Computed values

Crystal & Space group & Functional & Interlayer sliding barrier [meV/Å^2] & Interlayer sliding barrier (at the harder gap if there are two) [meV/Å^2] \\
\hline
GeP2S6 & R3 & r²SCAN+rVV10 & 1.29 & 1.29 \\